N_Te + V_Te (same atomic plane) in a free-standing 2H-MoTe2 ML by HSE06 (remark: such sites, shapes and spins missed their lab check) → μ_spin, net, at charge -1 0.0 μB, shortest N–Mo interatomic distance at charge -1 1.91 Å, net Bader charge of N in the -1 charge state -1.24 e, shortest N–Mo interatomic distance at charge -2 1.96 Å, net Bader charge of N in the -2 charge state -1.25 e
one F atom on free-standing monolayer 1H-MoS2 with O in place of one S of the upper face, at the transition state for permeation by rev-vdW-DF2 on r2SCAN+rVV10 geometries → total magnetic moment 1 μB
V_In with 2 added H near the a-HfO2/a-In3GaZn2O8 interface, 3.2 Å deep in a-In3GaZn2O8, measured from interface 1 by HSE06 (remark: one site in one model) → net spin polarization N↑ − N↓ in charge state +3 2 μB, highest Hirshfeld atomic spin density, on O, q = +3 0.96 μB
free-standing hexagonal BN monolayer with one N atom replaced by Ga by HSE06 (remark: such sites, shapes and spins missed their lab check) → μ_spin, net, at charge -1 1 μB, shortest Ga–B interatomic distance at charge -1 2.07 Å, net Bader charge of Ga in the -1 charge state 0.08 e
N dangling bond (backed by two Si) near the interface of SiO2 on Si3N4 (model 2), 5.1 Å deep in a-Si3N4, measured from interface 1 by HSE06 (remark: one site in one model) → net spin polarization N↑ − N↓ in charge state 0 1 μB, shortest interatomic distance from the N atom to a bonded neighbour, Si, charge state 0 1.682 Å, IAO charge of the N atom, charge state 0 -0.84 e, highest Hirshfeld atomic spin density, on N, q = 0 0.66 μB
O vacancy near the SiO2/strained-Si0.75Ge0.25(001) interface, strain set by Si, depth 0.2 Å in Si0.75Ge0.25 from interface 2, 2 Si nearest neighbours by HSE06 (remark: one site in one model) → net spin polarization N↑ − N↓ in charge state +2 0.00 μB, smallest Si-Si interatomic distance across the vacant site (charge state +2) 4.89 Å
H interstitial (H_i) near the interface, m-HfO2(001) on a-SiO2, monoclinic HfO2 region, 2.3 Å from interface 2, coordination changing from 1 O at q = +1 to 2 Hf at q = -1 by HSE06 (remark: one site in one model; its depth differs with its charge) → net spin polarization N↑ − N↓ in charge state +1 0.00 μB, shortest interatomic distance from the H atom to a bonded neighbour, O, charge state +1 0.981 Å, IAO charge of the H atom, charge state +1 0.40 e
vacant O site near the boundary between non-crystalline HfO2 and non-crystalline InGaZnO4, 4.3 Å deep in the a-HfO2 layer measured from interface 1, bonded to 3 Hf by HSE06 (remark: one site in one model; a charge may be bound only by the small cell) → net spin polarization N↑ − N↓ in charge state 0 0.00 μB, smallest Hf-Hf interatomic distance across the vacant site (charge state 0) 3.16 Å
vacant O site near the boundary between non-crystalline HfO2 and non-crystalline Al2O3, 4.2 Å deep in the a-Al2O3 layer measured from interface 2, bonded to 3 Al by HSE06 (remark: one site in one model) → net spin polarization N↑ − N↓ in charge state 0 0.00 μB, smallest Al-Al interatomic distance across the vacant site (charge state 0) 2.70 Å
interstitial C near the interface of SiO2 on 4H-SiC(1-100), 3.9 Å into the 4H-SiC from interface 1, bonded to 1 C + 2 Si at charge +2, bonded to 1 C + 3 Si at charge -2 by HSE06 (remark: one site in one model) → net spin polarization N↑ − N↓ in charge state +2 0.00 μB, shortest bond distance from the C atom, to a neighboring C, charge state +2 1.255 Å, IAO charge of the C atom, charge state +2 -0.30 e
an O vacancy near the interface of amorphous ZrO2 on amorphous Al2O3, 1.1 Å into the amorphous Al2O3 from interface 2, at a site bonded to 2 Al + 1 Zr by HSE06 (remark: one site in one model) → net spin polarization N↑ − N↓ in charge state +2 0.00 μB, smallest Al-Al interatomic distance across the vacant site (charge state +2) 2.99 Å
O vacancy near the interface in HfO2/SiO2/Si(001), 2.1 Å into the amorphous SiO2 from interface 2, the first interface of SiO2 with HfO2, at a site bonded to 2 Si by HSE06 (remark: one site in one model) → net spin polarization N↑ − N↓ in charge state +1 1 μB, smallest Si-Si interatomic distance across the vacant site (charge state +1) 5.10 Å, highest Hirshfeld atomic spin density, on Si, q = +1 0.66 μB
oxygen vacancy near the a-SiO2/a-InGaZnO4 interface (model 2), site in the amorphous SiO2 film, 1.8 Å off interface 2, bonds to 1 indium and 1 silicon by HSE06 (remark: one site in one model) → net spin polarization N↑ − N↓ in charge state +1 1 μB, d_min(Si-In) across the vacancy, q = +1 4.34 Å, highest Hirshfeld atomic spin density, on Si, q = +1 0.63 μB
extra magnesium atom in amorphous SiOₓ where x = 1.5, defect charge +1, energetically preferred site of each cell, arithmetic mean over cells by r²SCAN (remark: the glass is a bond-switching model) → net spin moment 1 μB
free-standing 2H-WS2 monolayer with Mg at the W site by HSE06 (remark: the spin is unsure; such sites, shapes and spins missed their lab check) → μ_spin, net, at charge 0 2 μB
vacant O site near the boundary between non-crystalline HfO2 and non-crystalline InGaZn4O7, 1.8 Å deep in the a-HfO2 layer measured from interface 2, bonded to 3 Hf by HSE06 (remark: one site in one model; the defect moves or rebonds away from this site) → net spin polarization N↑ − N↓ in charge state +2 0.00 μB, smallest Hf-Hf interatomic distance across the vacant site (charge state +2) 3.36 Å